{"compound": "magnesium zinc sulfide MgZn₃S₄", "space_group": "Pm", "method": "DFT (r2SCAN)", "remark": "signs depend on the cell's orientation", "SHG tensor component d11 [pm/V]": -6.78, "SHG tensor component d33 [pm/V]": 3.29, "SHG tensor component d12 [pm/V]": 3.21, "SHG tensor component d13 [pm/V]": 3.00, "SHG tensor component d32 [pm/V]": -2.89, "SHG tensor component d31 [pm/V]": -0.09}
{"compound": "lithium peroxide", "space_group": "P6̄m2", "method": "DFT (r2SCAN)", "remark": "signs depend on the cell's orientation", "SHG tensor component d22 [pm/V]": -1.34}
{"compound": "Zn₂GeSiP₄", "space_group": "I4̄", "method": "DFT (r2SCAN)", "remark": "signs depend on the cell's orientation", "SHG tensor component d14 [pm/V]": 67.1, "SHG tensor component d31 [pm/V]": -7.13}
{"compound": "Zn2SeS", "space_group": "R3m", "method": "DFT (r2SCAN)", "remark": "signs depend on the cell's orientation", "SHG tensor component d33 [pm/V]": 18.3, "SHG tensor component d22 [pm/V]": -12.4, "SHG tensor component d31 [pm/V]": -8.48}